With r2SCAN meta-GGA, we obtain for HgPb3S2Te2 (Cm) a volume of 33.9 Å³ per atom.